indium gallium aluminum antimonide (InGaAlSb3) in #8 by r2SCAN+D3(BJ)-ATM -> calculated band-gap energy 0.7 eV
cobalt chromium fluoride (CoCrF6) in #148 by SCAN (remark: doubtful: it includes the strain energy of another functional's geometry) -> heat of formation -2.7 eV atom⁻¹